DFT results

crystal, case, functional, remark, shift on doping of the fourth-lowest level into which the valence band edge splits [eV], spectral weight of the fourth-lowest level into which the valence band edge splits [%]
cubic SrTiO3 (Pm-3m) containing 2.1×10²¹ cm⁻³ substitutional H on O sites (4.17% site fraction), "periodic array of neutral dopants, at the undoped r2SCAN lattice, no spin-orbit coupling", HSE06 on r2SCAN geometries, not checked against measurements, -0.023, 33